{"compound": "Tl2HgBr8", "space_group": "C2/m", "method": "r²SCAN+rVV10", "volume [Å^3/atom]": 31.6}
{"compound": "Pb2HfTiO6", "space_group": "I4mm, tetragonal", "system": "(110) face", "method": "r²SCAN", "electron affinity (semilocal DFT) [eV]": 2.48, "ionization potential (semilocal DFT) [eV]": 5.13}
{"compound": "Ni18MnO20", "space_group": "I4/mmm", "system": "interstitial O", "method": "r²SCAN+U", "single-atom oxygen binding energy in the host [eV]": -1.88, "volume change on inserting one O atom [Å³]": 10.3, "change in total magnetic moment of the cell on adding one O atom [Bohr magnetons]": 0.00, "abs(ΔV) for one added O atom [Å³]": 10.34}
{"compound": "LiIn(CN2)2", "space_group": "Pbcn, orthorhombic", "system": "(011) face", "method": "r²SCAN", "surface energy γ [J/m^2]": 0.59}
{"compound": "ZrRuSi", "space_group": "P-62m", "method": "r²SCAN", "compression modulus [GPa]": 203}
{"compound": "Y2O2(O2)", "space_group": "C2/m, monoclinic", "method": "a search for hops corrected in HSE06 (with a learned potential, which alone relaxed some or all structures)", "3D migration barrier of interstitial H (HSE06) [eV]": 1.169}
{"compound": "Sr3CaO4", "space_group": "Pm-3m", "method": "PBE0, of the electrons alone, at long wavelengths", "refr. index": 1.832, "linear birefringence": 0.000}
{"compound": "MgO", "space_group": "Fm-3m", "method": "r²SCAN+rVV10", "self-trapping energy of the hole polaron [eV]": 0.31, "hole polaron level above the VBM [eV]": 1.06}